Simulation summary

Q: What does RPBE-D3(0) on r2SCAN+rVV10 geometries give for one HCl molecule on free-standing monolayer h-BN with a triangular nine-atom hole (six B and three N) whose 9 rim atoms each carry one H (remark: r2SCAN+rVV10 missed its lab check on the few such cases measured; Cl comes free of the sheet; one such state, which may not be the lowest)?
A: The energy relative to the free gas (dissociated) is -0.45 eV.

Q: What does HSE06-D3(BJ) on r2SCAN+rVV10 geometries give for one Ne atom on free-standing monolayer h-BN with a triangular nine-atom hole (six B and three N) whose 9 rim atoms each carry one H (remark: r2SCAN+rVV10 missed its lab check on the few such cases measured; partly strain, at r2SCAN+rVV10's lattice constant)?
A: The ΔE (free gas → permeation TS) is 0.010 eV and the activation energy for permeation from the physisorbed state is 0.053 eV.

Q: What does RPBE-D3(0) on r2SCAN+rVV10 geometries give for a single HF molecule on freestanding graphene with a pore formed by removing two fused rings (ten carbons) and capping each of the 8 edge atoms with one H (remark: r2SCAN+rVV10 missed its lab check on the few such cases measured; partly strain, at r2SCAN+rVV10's lattice constant; only a gas that has settled in a well meets a barrier)?
A: The ΔE (free gas → permeation TS) is -0.081 eV.

Q: What does rev-vdW-DF2 on r2SCAN+rVV10 geometries give for one He atom interacting with a free-standing 1H-MoS2 monolayer containing one V_S on its top face (remark: r2SCAN+rVV10 missed its lab check on the few such cases measured; partly strain, at r2SCAN+rVV10's lattice constant)?
A: The ΔE (free gas → permeation TS) is 5.10 eV and the barrier to pass through the sheet from its physisorption well on the upper side is 5.13 eV.

Q: What does HSE06-D3(BJ) on r2SCAN+rVV10 geometries give for a free-standing graphene sheet with one He atom on it and a V_6 pore (one missing hexagon) whose 6 edge atoms are replaced by O (remark: r2SCAN+rVV10 missed its lab check on the few such cases measured; partly strain, at r2SCAN+rVV10's lattice constant)?
A: The ΔE (free gas → permeation TS) is 0.001 eV and the activation energy for permeation from the physisorbed state is 0.026 eV.